B2GP-PLYP-D3(BJ)//ωB97X-D3(BJ) run on process e⁻ + FeCl₂(CO) → FeCl₂⁻ + CO (DEA, gas phase) (remark: not checked against measurements; spin-contaminated) finished: 0 K thermochemical limit for the reaction = -1.42 eV
r2SCAN-D4//ωB97X-D3(BJ) run on loss of F⁻ from SnFI on gas-phase electron attachment to leave neutral SnI (remark: not checked against measurements) finished: 0 K thermochemical limit for the reaction = 1.70 eV
ωB97M-V//ωB97X-D3(BJ) run on the gas-phase dissociative ionization e⁻ + RhH(PF3) → RhH + PF3⁺ + 2 e⁻ (remark: not checked against measurements) finished: 0 K thermochemical limit for the reaction = 13.31 eV
ωB97M-V//ωB97X-D3(BJ) run on gas-phase ion-pair formation e⁻ + Mo(NtBu)H → Mo(NtBu)⁺ + H⁻ + e⁻ (remark: not checked against measurements) finished: 0 K thermochemical limit for the reaction = 8.24 eV